Computed values

zinc-blende gallium arsenide, B–Cu defect pair (BGa–CuGa), charge -1, Cs symmetry, local vibrational mode: the 3rd highest of 3 / r²SCAN (remark: a nearby empty level may soften the modes too much) / isotope shift of the harmonic wavenumber (¹⁰B in place of ¹¹B at the defect's B) 21.6 cm-1
wurtzite gallium nitride in P63mc, Mg–Si defect pair (MgGa–SiGa), charge 0, C1 symmetry, local vibrational mode: the highest of 9, mainly a stretch of N-Si / r²SCAN / isotope shift of the harmonic wavenumber (³⁰Si in place of ²⁸Si at the defect's Si) -6.4 cm-1 / isotope shift of the harmonic wavenumber (¹⁵N in place of ¹⁴N at an N 1.74 Å from the defect's Si) -18.4 cm-1
sapphire (alumina), C–Mg defect pair (CO–MgAl), charge 0, C1 symmetry, local vibrational mode: the only one / r²SCAN (remark: its lab check passed, but had no case like this) / isotope shift of the harmonic wavenumber (¹³C in place of ¹²C at the defect's C) -25.5 cm-1
rutile tin dioxide, N–Zn defect pair (NO–ZnSn), charge +2, C1 symmetry, local vibrational mode: the 2nd highest of 2 found about its light atoms, an asymmetric O-N-O stretch / r²SCAN (remark: its lab check passed, but had no case like this) / isotope shift of the harmonic wavenumber (¹⁵N in place of ¹⁴N at the defect's N) -12.7 cm-1